{"formula": "Mg6ZnVO8", "sg": "P4/mmm, #123", "case": "at T = 300 K", "xc": "r²SCAN+U", "lattice thermal conductivity within one 100 nm grain (a) [W/(m K)]": 12, "lattice thermal conductivity within one 100 nm grain (b) [W/(m K)]": 12, "lattice thermal conductivity within one 100 nm grain (c) [W/(m K)]": 7.5}
{"formula": "Mg2AlTaN4", "sg": "Pmn2_1, #31", "case": "at T = 300 K", "xc": "r2SCAN", "lattice thermal conductivity within one 100 nm grain (a) [W/(m K)]": 16, "lattice thermal conductivity within one 100 nm grain (b) [W/(m K)]": 11, "lattice thermal conductivity within one 100 nm grain (c) [W/(m K)]": 17}
{"formula": "SrMg2BiSb", "sg": "P3m1", "case": "at 600 K", "xc": "r²SCAN+rVV10", "lattice thermal conductivity within one 100 nm grain (a) [W/(m K)]": 1.9, "lattice thermal conductivity within one 100 nm grain (b) [W/(m K)]": 1.9, "lattice thermal conductivity within one 100 nm grain (c) [W/(m K)]": 1.4}
{"formula": "BaPdS2", "sg": "Cmcm, #63", "case": "at T = 600 K", "xc": "r²SCAN+rVV10", "lattice thermal conductivity within one 100 nm grain (a) [W/(m K)]": 0.79, "lattice thermal conductivity within one 100 nm grain (b) [W/(m K)]": 0.67, "lattice thermal conductivity within one 100 nm grain (c) [W/(m K)]": 1.3}
{"formula": "SnTe2Se6", "sg": "C2/m, #12", "case": "at T = 300 K", "xc": "r²SCAN+rVV10", "lattice thermal conductivity within one 100 nm grain (a) [W/(m K)]": 1.4, "lattice thermal conductivity within one 100 nm grain (b) [W/(m K)]": 2.8, "lattice thermal conductivity within one 100 nm grain (c) [W/(m K)]": 1.2}
{"formula": "Ba3Cu3Sc4O12", "sg": "I4/mcm", "case": "at 300 K", "xc": "r2SCAN", "lattice thermal conductivity within one 100 nm grain (a) [W/(m K)]": 1.7, "lattice thermal conductivity within one 100 nm grain (b) [W/(m K)]": 1.7, "lattice thermal conductivity within one 100 nm grain (c) [W/(m K)]": 2.4}
{"formula": "Sr3MgPtO6", "sg": "R-3c, #167", "case": "at T = 600 K", "xc": "r2SCAN", "lattice thermal conductivity within one 100 nm grain (a) [W/(m K)]": 2.1, "lattice thermal conductivity within one 100 nm grain (b) [W/(m K)]": 2.1, "lattice thermal conductivity within one 100 nm grain (c) [W/(m K)]": 3.0}
{"formula": "AgCuCdSnSe4", "sg": "I-4, #82", "case": "at T = 300 K", "xc": "r²SCAN+rVV10", "lattice thermal conductivity within one 100 nm grain (a) [W/(m K)]": 0.94, "lattice thermal conductivity within one 100 nm grain (b) [W/(m K)]": 0.94, "lattice thermal conductivity within one 100 nm grain (c) [W/(m K)]": 0.78}
{"formula": "chalcopyrite ZnGeSb2", "sg": "I-42d, #122", "case": "at T = 600 K", "xc": "r²SCAN+rVV10", "lattice thermal conductivity within one 100 nm grain (a) [W/(m K)]": 3.8, "lattice thermal conductivity within one 100 nm grain (b) [W/(m K)]": 3.8, "lattice thermal conductivity within one 100 nm grain (c) [W/(m K)]": 3.5}
{"formula": "double perovskite Sr2FeSbO6", "sg": "P2_1/c, #14", "case": "at T = 600 K", "xc": "r²SCAN+U", "lattice thermal conductivity within one 100 nm grain (a) [W/(m K)]": 1.8, "lattice thermal conductivity within one 100 nm grain (b) [W/(m K)]": 1.8, "lattice thermal conductivity within one 100 nm grain (c) [W/(m K)]": 1.7}
{"formula": "BaMgSe2", "sg": "Pnma, #62", "case": "at T = 300 K", "xc": "r²SCAN+rVV10", "lattice thermal conductivity within one 100 nm grain (a) [W/(m K)]": 1.0, "lattice thermal conductivity within one 100 nm grain (b) [W/(m K)]": 1.4, "lattice thermal conductivity within one 100 nm grain (c) [W/(m K)]": 0.78}
{"formula": "BaSrAg2P2", "sg": "P-3m1", "case": "at 600 K", "xc": "r²SCAN+rVV10", "lattice thermal conductivity within one 100 nm grain (a) [W/(m K)]": 1.7, "lattice thermal conductivity within one 100 nm grain (b) [W/(m K)]": 1.7, "lattice thermal conductivity within one 100 nm grain (c) [W/(m K)]": 1.1}
{"formula": "NaHoSe2", "sg": "R-3m, #166", "case": "at T = 600 K", "xc": "r²SCAN+rVV10", "lattice thermal conductivity within one 100 nm grain (a) [W/(m K)]": 2.0, "lattice thermal conductivity within one 100 nm grain (b) [W/(m K)]": 2.0, "lattice thermal conductivity within one 100 nm grain (c) [W/(m K)]": 0.70}
{"formula": "wurtzite-derived Mg2SbN3", "case": "at T = 300 K", "xc": "r2SCAN", "lattice thermal conductivity within one 100 nm grain (a) [W/(m K)]": 12, "lattice thermal conductivity within one 100 nm grain (b) [W/(m K)]": 13, "lattice thermal conductivity within one 100 nm grain (c) [W/(m K)]": 20}
{"formula": "MgHgS2", "sg": "Cm, #8", "case": "at T = 300 K", "xc": "r2SCAN", "lattice thermal conductivity within one 100 nm grain (a) [W/(m K)]": 0.93, "lattice thermal conductivity within one 100 nm grain (b) [W/(m K)]": 2.4, "lattice thermal conductivity within one 100 nm grain (c) [W/(m K)]": 0.83}
{"formula": "Sr3PbNiO6", "sg": "R-3c", "case": "at 300 K", "xc": "r²SCAN+U", "lattice thermal conductivity within one 100 nm grain (a) [W/(m K)]": 2.6, "lattice thermal conductivity within one 100 nm grain (b) [W/(m K)]": 2.6, "lattice thermal conductivity within one 100 nm grain (c) [W/(m K)]": 4.0}
{"formula": "La2Te4O11", "sg": "C2/c, #15", "case": "at T = 600 K", "xc": "r2SCAN", "lattice thermal conductivity within one 100 nm grain (a) [W/(m K)]": 1.3, "lattice thermal conductivity within one 100 nm grain (b) [W/(m K)]": 0.92, "lattice thermal conductivity within one 100 nm grain (c) [W/(m K)]": 0.98}
{"formula": "Al2BiAs", "sg": "I-42d", "case": "at 300 K", "xc": "r²SCAN+rVV10", "lattice thermal conductivity within one 100 nm grain (a) [W/(m K)]": 6.4, "lattice thermal conductivity within one 100 nm grain (b) [W/(m K)]": 6.4, "lattice thermal conductivity within one 100 nm grain (c) [W/(m K)]": 5.3}
{"formula": "BaCl2", "sg": "P-62m, #189", "case": "at T = 300 K", "xc": "r²SCAN+rVV10", "lattice thermal conductivity within one 100 nm grain (a) [W/(m K)]": 0.68, "lattice thermal conductivity within one 100 nm grain (b) [W/(m K)]": 0.68, "lattice thermal conductivity within one 100 nm grain (c) [W/(m K)]": 0.74}
{"formula": "Sr2CuO2Cl2", "sg": "I4/mmm, #139", "case": "at T = 300 K", "xc": "r2SCAN", "lattice thermal conductivity within one 100 nm grain (a) [W/(m K)]": 4.5, "lattice thermal conductivity within one 100 nm grain (b) [W/(m K)]": 4.5, "lattice thermal conductivity within one 100 nm grain (c) [W/(m K)]": 0.98}
{"formula": "InS", "sg": "P63/mmc", "case": "at 600 K", "xc": "r²SCAN+rVV10", "lattice thermal conductivity within one 100 nm grain (a) [W/(m K)]": 4.3, "lattice thermal conductivity within one 100 nm grain (b) [W/(m K)]": 4.3, "lattice thermal conductivity within one 100 nm grain (c) [W/(m K)]": 0.60}
{"formula": "CoInGaO4", "sg": "Imma, #74", "case": "at T = 600 K", "xc": "r²SCAN+U", "lattice thermal conductivity within one 100 nm grain (a) [W/(m K)]": 5.4, "lattice thermal conductivity within one 100 nm grain (b) [W/(m K)]": 6.0, "lattice thermal conductivity within one 100 nm grain (c) [W/(m K)]": 5.1}
{"formula": "α-MnF4", "case": "at T = 600 K", "xc": "r²SCAN+U", "lattice thermal conductivity within one 100 nm grain (a) [W/(m K)]": 1.7, "lattice thermal conductivity within one 100 nm grain (b) [W/(m K)]": 1.7, "lattice thermal conductivity within one 100 nm grain (c) [W/(m K)]": 0.58}
{"formula": "AgScTe2", "sg": "P-3m1, #164", "case": "at T = 300 K", "xc": "r²SCAN+rVV10", "lattice thermal conductivity within one 100 nm grain (a) [W/(m K)]": 0.91, "lattice thermal conductivity within one 100 nm grain (b) [W/(m K)]": 0.91, "lattice thermal conductivity within one 100 nm grain (c) [W/(m K)]": 0.64}
{"formula": "Mn2VSbO6", "sg": "P2_1/c, #14", "case": "at T = 300 K", "xc": "r²SCAN+U", "lattice thermal conductivity within one 100 nm grain (a) [W/(m K)]": 3.6, "lattice thermal conductivity within one 100 nm grain (b) [W/(m K)]": 3.7, "lattice thermal conductivity within one 100 nm grain (c) [W/(m K)]": 3.2}
{"formula": "Ta2RuPtSn2", "sg": "I-42d, #122", "case": "at T = 300 K", "xc": "r2SCAN", "lattice thermal conductivity within one 100 nm grain (a) [W/(m K)]": 6.6, "lattice thermal conductivity within one 100 nm grain (b) [W/(m K)]": 6.6, "lattice thermal conductivity within one 100 nm grain (c) [W/(m K)]": 5.8}
{"formula": "GeRuS", "sg": "Pmn2_1, #31", "case": "at T = 300 K", "xc": "r2SCAN", "lattice thermal conductivity within one 100 nm grain (a) [W/(m K)]": 15, "lattice thermal conductivity within one 100 nm grain (b) [W/(m K)]": 9.1, "lattice thermal conductivity within one 100 nm grain (c) [W/(m K)]": 9.2}
{"formula": "BaSrAs4", "sg": "Pm, #6", "case": "at T = 600 K", "xc": "r²SCAN+rVV10", "remark": "metallic, and in good metals electrons carry most of the heat; the lattice part leaves out scattering by electrons, so may be too high", "lattice thermal conductivity within one 100 nm grain (a) [W/(m K)]": 0.85, "lattice thermal conductivity within one 100 nm grain (b) [W/(m K)]": 1.8, "lattice thermal conductivity within one 100 nm grain (c) [W/(m K)]": 0.56}
{"formula": "mixed-valence perovskite CsAuBr3", "case": "at T = 300 K", "xc": "r²SCAN+rVV10", "lattice thermal conductivity within one 100 nm grain (a) [W/(m K)]": 0.36, "lattice thermal conductivity within one 100 nm grain (b) [W/(m K)]": 0.36, "lattice thermal conductivity within one 100 nm grain (c) [W/(m K)]": 0.30}
{"formula": "hexagonal La2O2S", "sg": "P-3m1", "case": "at 300 K", "xc": "r2SCAN", "lattice thermal conductivity within one 100 nm grain (a) [W/(m K)]": 6.9, "lattice thermal conductivity within one 100 nm grain (b) [W/(m K)]": 6.9, "lattice thermal conductivity within one 100 nm grain (c) [W/(m K)]": 4.1}
{"formula": "SnNb2O6", "sg": "R3m", "case": "at 300 K", "xc": "r2SCAN", "lattice thermal conductivity within one 100 nm grain (a) [W/(m K)]": 1.1, "lattice thermal conductivity within one 100 nm grain (b) [W/(m K)]": 1.1, "lattice thermal conductivity within one 100 nm grain (c) [W/(m K)]": 1.0}
{"formula": "LaSc3S6", "sg": "P21/m", "case": "at 300 K", "xc": "r2SCAN", "lattice thermal conductivity within one 100 nm grain (a) [W/(m K)]": 1.5, "lattice thermal conductivity within one 100 nm grain (b) [W/(m K)]": 3.4, "lattice thermal conductivity within one 100 nm grain (c) [W/(m K)]": 2.0}